## AgMgCl3 (space group R-3)
r²SCAN+U, scaled to measurement results
Mn²⁺ emission energy (r2SCAN+U): 1.94 eV

## magnesium zirconium oxide MgZrO₃ (space group R3c, no. 161)
r²SCAN+U, scaled to measurement results
Mn²⁺ emission energy (r2SCAN+U): 1.70 eV

## strontium calcium fluoride Sr₂CaF₆ (space group Immm, no. 71)
r²SCAN+U, scaled to measurement results
Mn²⁺ emission energy (r2SCAN+U): 2.36 eV

## gahnite (ZnAl₂O₄)
r²SCAN+U, scaled to measurement results
Mn²⁺ emission energy (r2SCAN+U): 2.45 eV